Simulation summary

| formula | symmetry | system | theory | result |
|---|---|---|---|---|
| BaMg2PtAu | I4mm | - | hybrid DFT (HSE06) | formation energy from the elements -0.71 eV atom⁻¹ |
| CdI2-type SiS2 | - | under uniaxial strain of -0.5% in the [11-20] direction | r²SCAN+D3(BJ) | energy relative to the unstrained structure 0.314 meV atom⁻¹; uniaxial stress (tension positive) -1.060 GPa |